Calculated properties

| Formula | Space group | System | Method | Remark | Result |
|---|---|---|---|---|---|
| gaseous Al(OEt)3 | - | name: triethoxoaluminium | ωB97M-V//ωB97X-D3(BJ) | - | cation energy change on optimisation from the neutral molecule's geometry -0.70 eV |
| ZrO2(-111) (monoclinic, clean surface) | - | C atom (bonded to O and 2 C, and to O of the surface) of intact adsorbed acetylacetone (enol), adsorbate coverage of 0.75 per nm² | r2SCAN on r2SCAN+rVV10 geometries | at best metastable, as a reacted form is lower | ground-state QTAIM charge of C 0.97 e; Bader charge of C with the core hole (hole charge included) -0.12 e; gain in QTAIM electron population of the adsorbate due to the core hole (exaggerates the charge transfer) 0.64 |
| amorphous ternary oxide containing indium and zinc in a mole ratio of 1 to 2 | - | In atom (neighbours O at 2.15, 2.18, 2.21, 2.25, 2.25 and 2.25 Å; nearest metal Zn at 2.98 Å; 3.53 Å from the defect) at an O vacancy (charge +1; the missing O was bonded to 2 In and 2 Zn; nearest metals In at 1.8 Å, Zn at 2.0 Å, In at 2.6 Å, Zn at 3.0 Å and Zn at 3.0 Å) | DFT (r2SCAN) | a learned potential made the glass; this form is never the stable one in HSE06 | s-projected atomic spin population (PAW sphere) -0.001 electrons; p spin population ρp inside the atom's PAW sphere -0.002 electrons; nd↑ − nd↓ in the atom's PAW sphere 0.000 electrons |
| surface decomposition of Cu(C2H4)* to Cu* + C2H4* over Cu(111) | - | - | harmonic transition-state theory on rev-vdW-DF2 | this method missed its lab check on barriers | log10 of the forward rate coefficient in s⁻¹ at 200 °C 5.1; log10 of the forward rate coefficient in s⁻¹ at 300 °C 6.5; log10 of the forward rate coefficient in s⁻¹ at 400 °C 7.6; log10 of the reverse reaction rate per site in s⁻¹ at unit coverages and 300 °C 11.9 |
| gaseous SeMe(CF3) | - | name: methyl(trifluoromethyl)selenium | ωB97M-V without VV10//ωB97X-D3(BJ) | not checked against measurements | isotropic static electronic polarizability 8.43 Å3 |
| Si–N bond cleavage by aqueous OH⁻ in the silicon nitride cluster model Si(NHSiH3)2(NH2)-NHSiH3 | - | 1 M etchant, 3 more waters treated explicitly, associative channel | r2SCAN-D4/SMD//B3LYP-D4 | this method missed its lab check; in ωB97M-V/SMD it lies below a neighboring minimum, so is no barrier from that side | G(TS3, Si-N breaking) − ΣG(isolated reactants) at 25 °C 45.5 kJ mol⁻¹ |
| the reaction CH2OH* → CHOH* + H* on Mo(111) | - | - | RPBE//rev-vdW-DF2 | not checked against measurements | reaction energy at infinite separation of the adsorbed species 0.00 eV |
| amorphous-phase InGaZnO4 | - | O atom (neighbours Ga at 1.96 Å (which has 5 O), Zn at 1.97 Å (4 O), In at 2.11 Å (6 O), In at 2.23 Å (6 O)), pristine, quenched model 2, 1 eV broadening, energies calibrated against the measured ZnO peak | r2SCAN with half a core hole | not checked against measurements; a learned potential made the glass | cross section at the 1st of 3 maxima in the O K-edge NEXAFS spectrum 1.23 Mb; O K-edge absorption cross section at the 2nd of 3 peaks 0.88 Mb; O K-edge XANES intensity at the top of peak 3 of 3 (as a cross section) 0.93 Mb |
| (101) face of alpha-cristobalite SiO2 carrying 4.9 hydroxyls per square nanometre as single silanols | - | O atom (in C4H12NOSi; bonded to H and Si; accepting an H bond from O, donating an H bond to O) of the adsorbed product of the step O-SiH2(NEt2)* + N2O → O-SiH(NEt2)(OH)* + N2 (earlier: SiH2(NEt2)2 binds at O-H and loses NEt2 as HNEt2), adsorbate coverage of 0.61 per nm² | PBEsol ΔSCF on r2SCAN+rVV10 geometries | not checked against measurements; the product may have lower forms | O 1s binding energy shift relative to O bonded to N in gas-phase N2O -3.62 eV |
| reaction Ru(dmbd)(CO)3* + O* → Ru(CH3C(CH)C(CH2)CH3)(CO)3* + OH* on Ru(0001) precovered with 7.5 O per nm² | - | 1.59 nm² cell, dmbd: 2,3-dimethylbutadiene | rev-vdW-DF2 | this method missed its lab check on clean surfaces' barriers; the clean surface's cell may differ in width | ΔΔE_TS (covered − clean, each vs. gas phase) 1.51 eV |
| L12 PdCu3 | Pm-3m | r2SCAN structure | DFT-PBEsol | - | specific Sharvin conductance, (001) plane 0.881 ×10¹⁵ S/m²; specific Sharvin conductance, (110) plane 0.951 ×10¹⁵ S/m²; specific Sharvin conductance, (111) plane 0.926 ×10¹⁵ S/m² |
| an isolated pair of neutral La and Os atoms | - | lowest electronic state found, relative to the separate atoms | scalar-relativistic r2SCAN | not checked against measurements; r2SCAN's free La atom has a configuration that isn't the lowest in CCSD(T); lacks spin-orbit coupling, which matters here | V(r = 1.8 Å) -1.658 eV; V(r = 2 Å) -4.937 eV |
| alpha-quartz GeO2 | P3121 | interstitial N, in the lowest form on its migration path | hybrid DFT (HSE06) | a rival form or path lies close; not checked against measurements | relaxation volume in charge state -1 with the Fermi level at the valence band maximum 4.1 Å3; Ω_rel for q = -1 with EF at the conduction-band minimum -4.9 Å3 |
| cubic Re2Mo3C | P4132, no. 213 | r2SCAN lattice parameters and atomic positions | hybrid DFT (HSE06) | - | specific Sharvin conductance, (001) plane 0.394 ×10¹⁵ S/m²; specific Sharvin conductance, (110) plane 0.368 ×10¹⁵ S/m²; specific Sharvin conductance, (111) plane 0.370 ×10¹⁵ S/m² |
| CH3NC(CH3)NCH2 adsorbed on Al/Rh-terminated RhAl(110) | - | - | RPBE//rev-vdW-DF2 | the same calculation in rev-vdW-DF2 missed its lab check | adsorption energy E_ads (negative = bound) -1.14 eV; formation energy taking CH4(g), NH3(g) and H2(g) as reference states 5.64 eV |
| gaseous FeI2⁺ | - | sextet, cation of: iron diiodide | PBE0-D3(BJ)//ωB97X-D3(BJ) | the quartet is spin-contaminated, so the true gap may differ much; a ground state's spin is unsure | quartet-state electronic energy with respect to the sextet state 0.34 eV |
| amorphous ternary oxide containing gallium and zinc in a mole ratio of 2 to 1 | - | O atom (bonded to 3 Ga and 1 Zn; to 2 Ga and 1 Zn without the defect; 3.02 Å from the defect) at an O vacancy holding one H (charge -1; as H on metal; the missing O was bonded to 3 Ga; nearest metals Ga at 1.4 Å, Ga at 1.6 Å, Ga at 2.2 Å, Ga at 3.4 Å and Zn at 3.4 Å) | LAK on r2SCAN geometries | such values missed their lab check; a learned potential made the glass; metals trap two of the electrons, and in HSE06 such forms are almost never as stable as charge +1; the sign means little, as η is near 1 | ¹⁷O quadrupolar coupling constant C_Q -2.97 MHz |
| intralayer Mo interstitial in freestanding monolayer 2H-MoS2 under 2% biaxial tensile strain | - | - | rev-vdW-DF2 | not checked against measurements | ΔHf(q = 0) vs bcc Mo 3.58 eV; energy of formation when neutral, molybdenum-rich environment 3.58 eV; energy of formation when neutral, sulfur-rich environment 6.22 eV |
| Si-Ge bond oxidation by HO2⁻(aq) (Si(OSiH3)2(GeH3)-GeH3 cluster, model for SiGe under native oxide) | - | 3 more waters included explicitly, 1 mol dm⁻³ etchant, oxidation proceeds stepwise | PBE0-D3(BJ)/SMD//B3LYP-D4 | this method missed its lab check; rough, as its top isn't a saddle; ωB97M-V's barriers for Ge and SiGe are far above those from measured etch rates | overall free-energy barrier ΔG‡ (25 °C, largest climb from the reactants or any earlier minimum) 37.0 kJ mol⁻¹; base-10 logarithm of the per-bond Eyring rate in s⁻¹ at 25 °C and an etchant concentration of 1 mol L⁻¹ 6.3 |
| isolated system of one neutral indium atom and one neutral cesium atom | - | lowest-lying state found, measured from the free-atom dissociation limit | scalar-relativistic ωB97M-V | not checked against measurements | V(r = 0.35 Å) 9704.9 eV; V(r = 0.4 Å) 6794.2 eV; V(r = 0.45 Å) 4906.4 eV; V(r = 0.5 Å) 3625.3 eV; V(r = 0.6 Å) 2038.6 eV; V(r = 0.7 Å) 1204.0 eV |
| gas-phase reaction RuCpEt(CO)2 → RuEt(CO)2 + Cp | - | - | a collision-limit estimate on r2SCAN-D4//PBE0-D3(BJ) | not checked against measurements | log10 of the upper-bound first-order rate constant (s⁻¹) in the high-pressure limit at 200 °C -18.7; log10 of the upper-bound first-order rate constant (s⁻¹) in the high-pressure limit at 300 °C -11.8; log10 of the upper-bound first-order rate constant (s⁻¹) in the high-pressure limit at 400 °C -7.0 |
| the gas-phase dissociation IrO2I2⁻ → IrOI2 + O⁻ | - | - | ωB97M-V//ωB97X-D3(BJ) | not checked against measurements | ΔE_diss(0 K) 5.82 eV |
| Si substituting for Mo at the coincidence interface of tetragonal MoSi2(110) with β-Si3N4(0001) | - | 0.53 nm² per antisite atom, 3:1 surface unit cells, rotation angle 29.9°, misfit strains of 3.1% and 2.8% taken up by Si3N4 | DFT (r2SCAN) | this method missed its lab check; an idealized interface, with no sites tried inside the Si3N4; the two sides sheared, so it depends on the coverage; the fracture surfaces are metastable | Rice–Wang ΔW_sep per antisite atom, antisite on the MoSi2 fracture surface (negative = embrittling) 0.35 eV; ΔW_sep per area (antisite on the MoSi2 fracture surface) 0.11 J m-2 |
| baddeleyite-type hafnia | - | cobalt interstitial (Co_i), overall spin moment 2 μB when the defect charge is +1, 1 μB when it is 0, metastable arrangement when it is 0 | DFT (r2SCAN) | the host also self-traps holes; such barriers missed their lab check, and real ones can be far lower | Marcus barrier for hole capture in charge state 0 1.81 eV |